DFT results

With r2SCAN+U, we obtain for the barium chromium oxide BaCr2O4 (Pmmn, orthorhombic) a thermal-conductivity-weighted median phonon mean free path Λ_50 at 600 K (Boltzmann transport, r2SCAN with Hubbard U) of 10.3 nm and a Γ_4ph/Γ_total of heat-carrying phonons at 600 K (r2SCAN+U, BTE) of 7.5 %.